vdW-DF2 gives ReTe<sub>2</sub>(001) (Pa-3) (13.1 Å thick film) (remark: doubtful: it includes the strain energy of another functional's geometry) a surface energy σ of 0.64 J m⁻².
HSE06 predicts that YZnGa<sub>3</sub>(100) (I4mm) (6.2 Å thick film) (remark: doubtful: it includes the strain energy of another functional's geometry) has a surface energy σ of 0.87 J m⁻².
BEEF-vdW predicts that YRh<sub>2</sub>Zn<sub>4</sub>(100) (P4<sub>2</sub>/mnm) (11.0 Å thick film) (remark: doubtful: it includes the strain energy of another functional's geometry) has a surface energy σ of 1.35 J m⁻².
r2SCAN gives the (10-10) surface of PtCu2 (P-3m1) (4.6 Å film) a surface energy σ of 1.86 J m⁻².
HSE06 gives Zr<sub>4</sub>NbC<sub>4</sub>(001) (I4/m) (9.3 Å thick film) (remark: doubtful: it includes the strain energy of another functional's geometry) a surface energy σ of 1.71 J m⁻².
MACE-MPA-0 (machine-learned potential) gives Y<sub>2</sub>Fe<sub>3</sub>Al(10-10) (P6<sub>3</sub>/mmc) (8.9 Å thick film) a surface energy σ of 1.18 J m⁻².
EAM (force field) predicts that MoCo<sub>3</sub>Ni<sub>4</sub>(100) (I4/mmm) (3.5 Å thick film) has a surface energy σ of 1.97 J m⁻².
HSE06 predicts that SrLaO<sub>4</sub>(010) (Cm) (10.1 Å thick film) (remark: doubtful: it includes the strain energy of another functional's geometry) has a surface energy σ of 0.65 J m⁻².